polar o-Hf0.5Zr0.5O2 with 6.25% of the cations replaced by Lu and 1.56% of the O sites left vacant as compensation, (111) film at 0% biaxial strain, one quasi-random Hf15Zr15Lu2O63 cell, single domain, axis 1 the long one and 3 along the polarization as counted from fluorite
functional: DFT-LDA
remark: not checked against measurements
d33,f (clamped film, out-of-plane): -1.33 pm/V

polar o-HfO2 with 12.5% of the cations replaced by Sc and 3.12% of the O sites left vacant as compensation, (001) film at -2% biaxial strain, one quasi-random Hf28Sc4O62 cell, single domain, axis 1 the long one and 3 along the polarization as counted from fluorite
functional: DFT-LDA
remark: not checked against measurements
d33,f (clamped film, out-of-plane): -1.45 pm/V

Sn-doped polar orthorhombic ZrO2 (Pca2₁) with Sn on 25% of cation sites, stress-free, one quasi-random Zr24Sn8O64 cell, single domain, axis 1 the long one and 3 along the polarization as counted from fluorite
functional: r2SCAN+rVV10
remark: not checked against measurements
thin-film piezoelectric coefficient d33,f along c, substrate-clamped: -9.59 pm/V

polar o-ZrO2 with 6.25% of the cations replaced by Sc and 1.56% of the O sites left vacant as compensation, (001) film at +1% biaxial strain, one quasi-random Zr30Sc2O63 cell, single domain, axis 1 the long one and 3 along the polarization as counted from fluorite
functional: DFT (PBEsol)
remark: not checked against measurements
d33,f (clamped film, out-of-plane): -4.78 pm/V

wurtzite-structure Al0.67Sc0.33N with 8.33% of its cation sites occupied by Y, (0001) film at +1% biaxial strain, one quasi-random Al28Sc16Y4N48 cell, single domain
functional: DFT (PBEsol)
remark: the same calculation in r2SCAN+rVV10 missed its lab check
d33,f (clamped film, out-of-plane): 21.17 pm/V

wurtzite-structure Al0.75Sc0.25N with 8.33% of its cation sites occupied by La, (0001) film at -3% biaxial strain, one quasi-random Al32Sc12La4N48 cell, single domain
functional: DFT-LDA
remark: the same calculation in r2SCAN+rVV10 missed its lab check
d33,f (clamped film, out-of-plane): 7.45 pm/V

(Zn, Zr)-codoped w-AlN with Zn on 16.7% and Zr on 16.7% of cation sites, (0001) film at +1% biaxial strain, one quasi-random Al32Zn8Zr8N48 cell, single domain
functional: r2SCAN meta-GGA
remark: the same calculation in r2SCAN+rVV10 missed its lab check
d33,f (clamped film, out-of-plane): 9.39 pm/V

wurtzite AlN with Hf on 6.25% of the cation sites and compensating vacancies on 2.08% of the cation sites, (0001) film at 0% biaxial strain, one quasi-random Al44Hf3N48 cell, single domain
functional: r2SCAN+rVV10
remark: this method missed its lab check
d33,f (clamped film, out-of-plane): 5.22 pm/V